Simulation summary

F-43m BP with [C_B] = 2.7×10²¹ cm⁻³ (6.25% of B sites) (neutral dopants arranged periodically, fixed undoped r2SCAN cell, without spin-orbit interaction) was studied in LAK on r²SCAN geometries (remark: not checked against measurements), where its shift on doping of the lowest level into which the conduction band edge splits equals -0.233 eV, its spectral weight of the lowest level into which the conduction band edge splits equals 88 %, its shift on doping of the second-lowest level into which the conduction band edge splits equals 0.610 eV and its spectral weight of the second-lowest level into which the conduction band edge splits equals 9 %.
the homogeneous gas-phase protolytic reaction between PtCl2(CO)2 and H2O2 producing Pt(OOH)Cl(CO)2 and HCl was studied in ωB97X-D3(BJ), where its activation entropy at 298 K and 1 bar (from separated reactants, singlet path) equals -171.6 J/(mol K) and its zero-point contribution to the activation enthalpy (from separated reactants, singlet path) equals 5.8 kJ/mol.
An O atom (in a molecule with no bond to the surface; bonded to H and Si; accepting an H bond from O, donating an H bond to O) of intact adsorbed SiMe3(OH) on amorphous SiO2 with 4.1 OH groups/nm² (coverage 0.69 × 10¹⁴ cm⁻²) was studied in r²SCAN ΔSCF on r²SCAN+rVV10 geometries (remark: not checked against measurements; one small patch, and a learned potential made the glass; the surface is metastable, as it has a lower form), where its core-level O 1s binding-energy shift (relative to O bonded to H and Si in gaseous SiMe3(OH)) equals -0.33 eV, its initial-state part of the O 1s shift (relative to O bonded to H and Si in gaseous SiMe3(OH)) equals 0.75 eV and its final-state (screening) part of the O 1s shift (relative to O bonded to H and Si in gaseous SiMe3(OH)) equals -1.08 eV.
Ru(Me-amd)2(CO)2 adsorbed on Ru(0001) precovered with 13.2 Al per nm² (1.59 nm² cell, Me-amd: N,N'-dimethylacetamidinate) was studied in optB88-vdW//rev-vdW-DF2 (remark: the same calculation in rev-vdW-DF2 missed its lab check on clean surfaces; the search may have missed a lower arrangement of the layer; the clean surface was searched harder than the layer; it binds differently on the clean surface), where its change in adsorption energy from the clean surface (positive if weaker) equals 2.59 eV.
The complex formed by substitutional S and substitutional Zn in diamond cubic Si in #227 (global-minimum configuration found for each charge state) was studied in DFT (r2SCAN), where its relaxation volume (charge 0) equals 0.2 Å³, its slope of the formation energy with tensile biaxial strain in the (001) plane (charge 0) equals -2 meV/% and its slope of the formation energy with tensile strain under uniaxial stress along [110] (charge 0) equals -1 meV/%.
The reaction O-Sn(tBu)(NMe2)2* + H2O → O-Sn(tBu)(NMe2)(OH)* + HNMe2 (co-reactant's ligand exchange; following O-H* + Sn(tBu)(NMe2)3 → O-Sn(tBu)(NMe2)2* + HNMe2; the grafted Sn is bonded to one O of the surface) on hydroxylated rutile SnO2(110), with 4.7 terminal OH and 4.7 bridging OH per nm² (1.29 nm² cell) was studied in transition-state theory on HSE06-D3(BJ)//r²SCAN+rVV10 (remark: r2SCAN+rVV10 missed its lab check on barriers; a lower path may exist; sensitive to the slab's thickness), where its log10 of the rate constant of crossing the barrier in s⁻¹ (from the adsorbed state, 300 °C) equals 8.6 and its log10 of the rate constant of crossing the barrier in s⁻¹ (from the adsorbed state, 400 °C) equals 9.4.
Within DD-PBE0 on HSE06 geometries, the complex formed by substitutional Be on the Al site and substitutional C on the N site in w-AlN (charge -1, spin 1/2, about C3v symmetry, nucleus: Al with 4 N at 1.88 to 1.90 Å, 4.32 Å from the atom with the most spin, mean of 6 alike) is found to have a quadrupole coupling eQVzz/h of ²⁷Al of 2.18 MHz and a net spin on the atom (in its Voronoi cell) of 0.002 electrons.
An O atom (bonded to 4 In; 2.96 Å from the defect) at interstitial H (charge +1; as a hydroxyl; nearest metals Zn at 2.5 Å, In at 2.8 Å, In at 2.9 Å, In at 3.0 Å and In at 3.0 Å) in amorphous phase of In-Ga-Zn-O with 10:1:1 cation stoichiometry was studied in LAK on r²SCAN geometries (remark: such values missed their lab check; a learned potential made the glass; the structure isn't a minimum in HSE06; includes a lasting rearrangement of the glass), where its quadrupole coupling C_Q of ¹⁷O equals -2.41 MHz.
A surface N atom (bonded to 3 Ta, and to W of the adsorbate; 0.7 Å above the adsorbate-free surface's top heavy atom) beside intact adsorbed W(NtBu)2(NMe2)2 on distorted cubic TaN(100) without adsorbates (coverage 0.65 × 10¹⁴ cm⁻²) was studied in PBEsol ΔSCF on r²SCAN+rVV10 geometries (remark: its lab check passed, but had no case like this; the thin slab distorts; the surface is metastable, as it has a lower form; the slab is probably too thin, so it may be 0.4 eV off; at best metastable, as a reacted form is lower; a bond of the surface opens), where its core-level N 1s binding energy (from the Fermi level, calibrated to one measured line) equals 397.24 eV and its core-level N 1s binding-energy shift (relative to the substrate's own line) equals -1.40 eV.
A free-standing 0.96 nm diameter [100] nanowire of Mo3Si in #223 (modeled as a periodic Mo18Si6 cell of 24 atoms) was studied in DFT (r2SCAN) (remark: magnetic here, unlike the bulk, perhaps spuriously), where its density of states at the Fermi level equals 0.531 states/(eV atom).
Within LAK on r²SCAN geometries, an O atom (bonded to 1 In, 1 Ga and 2 Zn; 3.20 Å from the defect) at an O vacancy (charge +2; the missing O was bonded to 2 In, 1 Ga and 1 Zn; nearest metals In at 2.0 Å, Ga at 2.1 Å, In at 2.6 Å, Zn at 2.8 Å and Zn at 3.2 Å) in amorphous In-Ga-Zn oxide (In:Ga:Zn = 3:1:2) (remark: such values missed their lab check; a learned potential made the glass; includes a lasting rearrangement of the glass; the sign means little, as η is near 1) is found to have a quadrupole coupling C_Q of ¹⁷O of 1.63 MHz.
Within RPBE//r²SCAN+rVV10, the reaction Hf(SCH3)3* + Cl* → Hf vacancy + HfCl(SCH3)3(g) at a top Hf atom (originally bonded to 4 O and 3 Cl) on chlorinated monoclinic HfO2(-111), with 9.2 Cl per nm² (1.31 nm² cell) (remark: not checked against measurements; includes the strain of a crowded layer; may include a rearrangement of the surface) is found to have a desorption energy of the etch product of -0.25 eV.
the product complex for the gas-phase protonolysis reaction PtF6 + N2H4 → Pt(NH2NH)F5 + HF (spin triplet) was studied in PW6B95-D3(BJ)//ωB97X-D3(BJ) (remark: not checked against measurements; strong spin-orbit coupling is left out), where its enthalpy at 298 K relative to the separated reactants equals -370.0 kJ/mol.
a regular Si-Si bond with added H and NH2 near the interface of nitrided SiO2 on Si(001) (1.2 angstroms inside the silicon from interface 1) was studied in DFT (r2SCAN) (remark: one site in one model; a lower structure may be missing; not checked against measurements), where its passivation reaction energy (negative if exothermic) exchanging atoms with H2 molecules and N2 molecules (Fermi level at mid-gap of Si) equals -0.98 eV and its passivation reaction energy (negative if exothermic) from NH3 (Fermi level at mid-gap of Si) equals 0.01 eV.
Substitutional vanadium on the Ga site in beta-Ga2O3 in #12 (at the Ga site with 6 O neighbors (average distance 2.00 Å), spin moment 1 μB in the +1 charge state and 2 μB in the 0 charge state) was studied in DFT (r2SCAN) (remark: from an extrapolated curve; such barriers missed their lab check, and real ones can be far lower), where its classical capture barrier from the configuration-coordinate curves (electron capture at charge +1) equals 0.02 eV.
Within PBE0-D3(BJ)/SMD//B3LYP-D4, the aqueous cleavage of the Zn-O bond of Zn(OH)(H2O)2-OSn(OH)3 (a cluster model of an oxide of In, Ga, Zn or Sn, such as IGZO or ITO) by H2O2 (keeping its O-O bond) (3 further explicit waters, etchant at 1 mol/L, a path on which the metal first binds the new group) (remark: this method missed its lab check; in ωB97M-V/SMD it lies below a neighboring minimum, so is no barrier from that side; includes the metal's uptake of water; the metal may hold too few waters; forms with a further bridge, which can be much lower, were left out) is found to have a Gibbs energy of the second transition state relative to the separated reactants (H transfer, 25 °C) of -78.2 kJ/mol.
Within DFT (r2SCAN), interstitial Cl in NbN in #187 (lowest-energy site, Cl kicks out N and occupies its site, Cl coordinated by 6 Nb and 9 N, host N displaced off-lattice) is found to have a Bader charge of Cl of -0.94 e and a Bader volume of Cl of 13.5 Å³.
a freestanding (101)-oriented tetragonal ZrO2 (P42/nmc) thin film with a thickness of 6 cation layers (hkl with respect to a = 3.6 Å, b = 3.6 Å, c = 5.2 Å, bare surfaces, 1 Al on Zr sites and 1 interstitial H per 45 Å² supercell, dopants in the first cation layer) was studied in r²SCAN+rVV10 (remark: not checked against measurements), where its mean change on doping in the bond vectors of cation layer 1 (counted from the face near the dopants) equals 0.42 Å, its mean change on doping in the bond vectors of cation layer 2 (counted from the face near the dopants) equals 0.15 Å, its mean change on doping in the bond vectors of cation layer 3 (counted from the face near the dopants) equals 0.04 Å, its mean change on doping in the bond vectors of cation layer 4 (counted from the face near the dopants) equals 0.02 Å, its mean change on doping in the bond vectors of cation layer 5 (counted from the face near the dopants) equals 0.02 Å and its mean change on doping in the bond vectors of cation layer 6 (counted from the face near the dopants) equals 0.06 Å.
the gas-phase abstraction Rh(EtCp)(chd) + Br → Rh(cyclo[CH2CHCHCHCHCH])(EtCp) + HBr (chd: 1,3-cyclohexadiene) was studied in transition-state theory with Eckart tunneling on PW6B95-D3(BJ)//ωB97X-D3(BJ) (remark: not checked against measurements; overstated, as the saddle lies below the reactants), where its log10 of the rate constant in cm³ molecule⁻¹ s⁻¹ (100 °C, high-pressure limit) equals -9.6, its log10 of the rate constant in cm³ molecule⁻¹ s⁻¹ (200 °C, high-pressure limit) equals -9.6, its log10 of the rate constant in cm³ molecule⁻¹ s⁻¹ (300 °C, high-pressure limit) equals -9.8 and its log10 of the rate constant in cm³ molecule⁻¹ s⁻¹ (400 °C, high-pressure limit) equals -10.1.
Within ωB97M-V/SMD//B3LYP-D4, aqueous-phase scission of the scandium–oxygen bond in Sc(OH)F(H2O)-OSc(OH)2(H2O) (a molecular model for Sc2O3) by H2O2 (whose oxygen–oxygen bond stays intact) (explicit solvation by 3 further H2O, 1 mol dm⁻³ etchant, mechanism in which the metal first coordinates the new ligand) (remark: this method missed its lab check; includes the metal's uptake of water; the metal may hold too few waters; forms with a further bridge, which can be much lower, were left out) is found to have an electronic energy of the product complex relative to the separated reactants of -133.5 kJ/mol.
Within DFT (r2SCAN), an In atom (bonded to 5 O; 2.76 Å from the defect) at interstitial H (charge +1; as a hydroxyl; nearest metals Zn at 2.5 Å, In at 2.7 Å, Zn at 2.7 Å, In at 2.8 Å and In at 3.5 Å) in amorphous In-Ga-Zn oxide (In:Ga:Zn = 2:1:2) (remark: not checked against measurements; a learned potential made the glass; includes a lasting rearrangement of the glass; without the cell's charged background, about 0.2 eV higher per unit of positive charge; with the core hole its sign may differ) is found to have an initial-state In 1s binding-energy shift (relative to its element's mean in the defect-free film) of 0.21 eV and an initial-state In 1s binding-energy shift (relative to the same atom without the defect) of -0.02 eV.
Within r²SCAN with half a core hole, an O atom (neighbours Ga at 1.94 Å (which has 4 O), Zn at 1.96 Å (4 O), Zn at 1.97 Å (4 O), Zn at 2.01 Å (3 O); 2.57 Å from the defect) at an O vacancy (charge +2; the missing O was bonded to 4 Zn; nearest metals Zn at 2.4 Å, Zn at 2.8 Å, Zn at 3.0 Å, Zn at 3.1 Å and Ga at 3.6 Å) in amorphous In-Ga-Zn oxide (In:Ga:Zn = 1:3:6) (remark: such values missed their lab check; a learned potential made the glass; includes a lasting rearrangement of the glass) is found to have a shift of the onset of the O K-edge absorption (relative to the same atom without the defect) of 0.00 eV and a shift of the centroid of the O K-edge absorption (relative to the same atom without the defect) of -0.26 eV.
Zr-doped wurtzite Al0.75Sc0.25N with Zr on 6.25% of cation sites and charge-compensating vacancies on 2.08% of cation sites ((0001) epitaxial film, biaxial strain of +2%, alloy modelled by one Al32Sc12Zr3N48 SQS, spatially uniform P reversal passing through hexagonal BN-like layers) was studied in r²SCAN+rVV10 (remark: not checked against measurements), where its switching barrier equals 103.5 meV per formula unit, its energy of the reversed state relative to the start, with the dopants left in place equals 8.3 meV per formula unit and its spontaneous polarization (half the charge switched along c) equals 87.0 μC/cm².
gaseous Hf2(NMe2)8 in the saturated vapor over solid Hf2(NMe2)8 (molecular crystal, space group C2/c, 2 formula units per primitive cell) was studied in r²SCAN+rVV10//rev-vdW-DF2 (remark: the same calculation in rev-vdW-DF2 missed its lab check on differences between like compounds; melting and decomposition are ignored; a very soft mode may overstate the entropy and pressure), where its mole fraction (at the temperature where the vapor pressure is 1 Torr) equals 2.7e-10.